{"compound": "activated complex through which TiBr4 and Ga(CH3)3 exchange ligands in the gas phase to form Ti(CH3)Br3 and Ga(CH3)2Br", "system": "singlet path, step 1 of 2", "method": "ωB97X-D3(BJ)", "scissile Ti–Br bond distance [angstrom]": 2.56, "Mayer bond order of the Ti–Br bond broken in the reaction": 0.76, "scissile Ga–C bond distance [angstrom]": 2.01, "Mayer bond order of the Ga–C bond broken in the reaction": 0.82, "titanium–carbon distance for the bond that the reaction forms [angstrom]": 2.66, "Mayer bond order for the titanium–carbon bond established in the course of the reaction": 0.32}
{"compound": "BN", "space_group": "F-43m", "system": "vacancy of B next to interstitial H, charge 0, spin 1, about C3v symmetry, nucleus: H with 1 N at 1.02 Å, part of the defect, 2.02 Å from the atom with the most spin", "method": "DD-PBE0 on HSE06 geometries", "A_iso(¹H) [MHz]": 1.39, "axial component b of the ¹H hyperfine tensor (with A∥ = a + 2b) [MHz]": 0.08, "site spin magnetisation (Voronoi-cell integration) [electrons]": 0.029}